r²SCAN ΔSCF on r²SCAN+rVV10 geometries gives a surface O atom (bonded to H and Hf, and to Zr of the adsorbate; donating an H bond to O; level with the adsorbate-free surface's top heavy atom) beside intact adsorbed Zr(NMe2)4 on amorphous HfO₂ with 6.7 OH groups/nm² (coverage 0.84 per nm²) (remark: its lab check passed, but had no case like this; one small patch, and a learned potential made the glass; at best metastable, as a reacted form is lower; a bond of the surface opens) a core-level O 1s binding energy (from the vacuum level of the adsorbate-free surface, calibrated to one measured line) of 535.36 eV, a core-level O 1s binding-energy shift (relative to the substrate's own line) of 1.02 eV, an initial-state part of the O 1s shift (relative to the substrate's own line) of 0.31 eV and a final-state (screening) part of the O 1s shift (relative to the substrate's own line) of 0.71 eV.
r²SCAN ΔSCF on r²SCAN+rVV10 geometries predicts that a surface O atom (bonded to 3 Mo, and to Al of the adsorbate; 0.2 Å above the adsorbate-free surface's top heavy atom; one of 2 alike) beside reacted AlMe2Cl (split into CH3AlCl (on Mo and O) and CH3 (on Mo)) on Mo(110) slab with a p(2×1) array of O adatoms in threefold-coordinated hollows (½ monolayer) (coverage 0.89 per nm²) (remark: its lab check passed, but had no case like this; other products may be lower) has a core-level O 1s binding energy (from the Fermi level, calibrated to one measured line) of 530.94 eV.
HSE06 ΔSCF on r²SCAN+rVV10 geometries predicts that a surface O atom (bonded to Si, and to Si of the adsorbate; 0.8 Å below the adsorbate-free surface's top heavy atom) beside reacted Si2H6 (split into H5Si2 (on O) and H (on Si)) on dehydrated amorphous SiO₂ surface exposing strained silicon atoms and bearing 1.4 free OH groups per square nanometer (coverage 0.69 per nm²) (remark: its lab check passed, but had no case like this; one small patch, and a learned potential made the glass; the surface is metastable, as it has a lower form; other products may be lower) has a core-level O 1s binding energy (from the vacuum level of the adsorbate-free surface, calibrated to one measured line) of 537.56 eV and a core-level O 1s binding-energy shift (relative to the substrate's own line) of -0.60 eV.
HSE06 ΔSCF on r²SCAN+rVV10 geometries predicts that a surface O atom (bonded to H and 3 Al; 0.1 Å below the adsorbate-free surface's top heavy atom) beside reacted H2Se (split into HSe (on Al) and H (on O)) on bare α-Al2O3(0001) (coverage 0.73 per nm²) (remark: its lab check passed, but had no case like this; other products may be lower) has a core-level O 1s binding energy (from the vacuum level of the adsorbate-free surface, calibrated to one measured line) of 537.72 eV and a core-level O 1s binding-energy shift (relative to the substrate's own line) of 2.48 eV.
PBEsol ΔSCF on r²SCAN+rVV10 geometries gives a surface O atom (bonded to H, Ga and In; donating an H bond to O; 2.7 Å below the surface's top heavy atom) of amorphous InGaZnO4 with 6.9 OH per nm² (remark: its lab check passed, but had no case like this; one small patch, and a learned potential made the glass; the surface is metastable, as it has a lower form) a core-level O 1s binding energy (from the vacuum level, calibrated to one measured line) of 535.96 eV and a core-level O 1s binding-energy shift (relative to the substrate's own line) of 1.31 eV.
r²SCAN ΔSCF on r²SCAN+rVV10 geometries predicts that an O atom (in C2H5O; bonded to C, and to Ir of the surface) of reacted Si(OEt)4 (split into C6H15O3Si (on Ir and O) and C2H5O (on Ir)) on Ir(111), with a quarter layer of O in fcc hollows (2×2) (coverage 0.98 per nm²) (remark: its lab check passed, but had no case like this; other products may be lower) has a core-level O 1s binding energy (from the Fermi level, calibrated to one measured line) of 529.55 eV.
PBEsol ΔSCF on r²SCAN+rVV10 geometries gives an O atom (in C2F3O2; bonded to C, and to Si of the surface; one of 2 alike) of reacted CF3COOH (split into C2F3O2 (on Si) and H (on Si)) on p(2×2) asymmetric-dimer reconstruction of clean Si(100) (coverage 0.85 per nm²) (remark: other products may be lower) a core-level O 1s binding energy (from the vacuum level of the adsorbate-free surface, calibrated to one measured line) of 536.35 eV.
PBEsol ΔSCF on r²SCAN+rVV10 geometries predicts that an O atom (bonded to 3 Ru of the surface) of the adsorbed product of the step MoO2Cl2 → MoOCl2* + O* on pristine ruthenium (0001) substrate (coverage 0.99 per nm²) (remark: its lab check passed, but had no case like this; the product may have lower forms) has a core-level O 1s binding energy (from the Fermi level, calibrated to one measured line) of 530.68 eV.